PET-OMAD-S+D3(BJ) (machine-learned potential) run on trigonal ZrAsBr in P3m1 finished: bulk modulus K = 37 GPa
DFT (r2SCAN) run on CdZnTe2 in R3m, I substituting for Te (next to 1 Cd and 3 Zn), 6.25% I finished: calculated widest band gap in the vicinity of the Fermi level = 1.137 eV, calculated HOMO-LUMO energy gap ΔE_HL = 0.000 eV
PBE0@PBE run on zinc-blende SiGe in F-43m, (110) slab, 7.9 Å slab, dangling bonds saturated with H finished: E_vac − E_CBM = 2.73 eV
DFT-PBEsol run on GaInSSe, 2D sheet (remark: doubtful) finished: E_vac − E_CBM = 3.97 eV
DFT-PBEsol run on Al2SeS, Cd substitutional on Al (CdAl) (next to 1 Al and 3 S) in a sheet, Cd doping level: 7.14% (remark: doubtful) finished: ionization potential = 5.91 eV
DFT-PBE run on tetragonal ZnPdSrSi2 in I-4m2 finished: atomic volume = 18.8 A^3/atom
DFT-PBE run on hexagonal Co2NiSiGe in P-6m2 finished: DOS within ~0.2 eV of E_F = 0.890 states/eV per atom
r2SCAN+rVV10 run on monoclinic NiPS3 in C2/m, 2D sheet, 1 monolayer (remark: not the ground state) finished: E_vac − E_CBM = 4.88 eV